We ran MACE-MPA-0 (machine-learned potential) on a Pd(As)^{×} center in As2Pd (space group Pa-3) (in the palladium-rich limit, using a cell of 24 atoms) and found that its formation enthalpy is 0.8 eV.
We ran PBEsol on a Li(i)^{×} center in ILaO (space group P4/nmm) (24-atom supercell, elemental reference states) and found that its formation enthalpy is 0.8 eV.
When a F(i)^{×} center in F6IrRb2 (space group P-3m1) (27-atom supercell, elemental reference states) is calculated with SevenNet-l3i5 (machine-learned potential), the formation enthalpy is -1.0 eV.
When a V(O)^{×} center (site 4 of 5) in MgO5Zn4 (space group R3m) (30-atom supercell, elemental reference states) is calculated with PBE, the formation enthalpy is 3.7 eV.
We ran SevenNet-0 (machine-learned potential) on a V(Ge)^{×} center (site 5 of 6) in Ge6Si5Sn (space group P3m1) (36-atom supercell, elemental reference states) (remark: doubtful) and found that its formation enthalpy is 2.5 eV.
We ran PET-OMat-S (machine-learned potential) on a Te(Se)^{×} center in SeTe2Zn3 (space group P3m1) (24-atom supercell, elemental reference states) and found that its formation enthalpy is 0.4 eV.
When a neutral Hf interstitial in Hf2ZrS4Se2 (space group C2/m) (27-atom cell, from the pure elements) is calculated with r2SCAN+D3(BJ), the formation enthalpy is -1.3 eV.
When an Y(Sc)^{×} center in AlGaN4ScY (space group Pm) (32-atom supercell, elemental reference states) is calculated with LDA (remark: doubtful: it includes the strain energy of another functional's geometry), the formation enthalpy is 0.2 eV.
We ran PET-OMat-S (machine-learned potential) on a V(Ni)^{×} center (site 1 of 2) in FeNi3 (space group I4/mmm) (in the nickel-rich limit, using a cell of 32 atoms) and found that its formation enthalpy is 1.5 eV.
When a S(i)^{×} center in polydymite (Ni3S4) (in the sulfur-rich limit, using a cell of 28 atoms) is calculated with PBE, the formation enthalpy is 2.6 eV.
We ran PBE on a V(Pb)^{×} center in C15 Au2Pb (in the lead-rich limit, using a cell of 24 atoms) (remark: doubtful) and found that its formation enthalpy is 0.7 eV.
When an O(i)^{×} center in zinc-blende SeZn (space group F-43m) (in the selenium-rich limit, using a cell of 32 atoms) is calculated with PBE, the formation enthalpy is 0.2 eV.
When a neutral Ru vacancy in RuC2 (space group Pmmn) (24-atom cell, Ru-rich) is calculated with PBEsol, the formation enthalpy is 0.6 eV.
We ran BLYP on a neutral Sn-on-Mn antisite in AuMnSn (space group F-43m) (24-atom cell, from the pure elements) (remark: doubtful: it includes the strain energy of another functional's geometry) and found that its formation enthalpy is 1.0 eV.
We ran PBE on a V(C)^{×} center in CNbTa (space group C2/m) (+1.5% biaxial (11-20) strain, 24-atom supercell, elemental reference states) and found that its formation enthalpy is 3.1 eV.
We ran LDA on a V(Ti)^{×} center in LiO4Ti2 (space group I41/amd) (28-atom supercell, elemental reference states) (remark: doubtful: it includes the strain energy of another functional's geometry) and found that its formation enthalpy is 4.2 eV.